{"compound": "ZnMnSn2O6", "space_group": "R3", "method": "r2SCAN+U", "constant-volume specific heat (Cv, 298 K) [J/g·K]": 0.429}
{"compound": "YBiV2O8", "space_group": "I-4m2", "method": "r2SCAN", "constant-volume specific heat (Cv, 298 K) [J/g·K]": 0.429}
{"compound": "CrBON", "space_group": "Pmc21", "method": "r2SCAN", "constant-volume specific heat (Cv, 298 K) [J/g·K]": 0.635}
{"compound": "silver tetrafluoroaurate", "space_group": "I4/mcm", "method": "r2SCAN", "constant-volume specific heat (Cv, 298 K) [J/g·K]": 0.342}